First-principles data

Within r2SCAN on HSE06 geometries, a Tc-on-Ge substitution (TcGe) in argutite (GeO2) (charge -1, spin 1, about D2h symmetry, nucleus: Ge with 6 O at 1.85 to 1.93 Å, 3.42 Å from the atom with the most spin, mean of 4 alike) is found to have a ⁷³Ge NQCC (eQV_zz/h) of 10.5 MHz and a Voronoi spin population of the atom of -0.002 electrons.